DFT results

compound	symmetry	method	result
Au1 K3 O2	P42/mnm	r²SCAN	Vzz(Au) -59.5 ×10²¹ V/m²; Au-site field-gradient asymmetry parameter 0.03; Au quadrupolar coupling magnitude 787 MHz; highest-frequency Au NQR line 393 MHz
Fe6 Ir1 Ni1	P4/mmm	r²SCAN	Vzz(Ir) -2.58 ×10²¹ V/m²; Ir-site field-gradient asymmetry parameter 0.00
Ag2 Co1 F7 Ni1	Imma	r2SCAN+U	average atomic basin volume of silver from Bader analysis 18.9 Å³; average atomic basin volume of nickel from Bader analysis 8.5 Å³; average atomic basin volume of cobalt from Bader analysis 7.4 Å³; average atomic basin volume of fluorine from Bader analysis 12.6 Å³
Cr1 Mg5 S6	C2/m	r2SCAN + SOC	magnetocrystalline anisotropy K 0.0004 MJ/m³; E_MAE 0.0005 meV per magnetic atom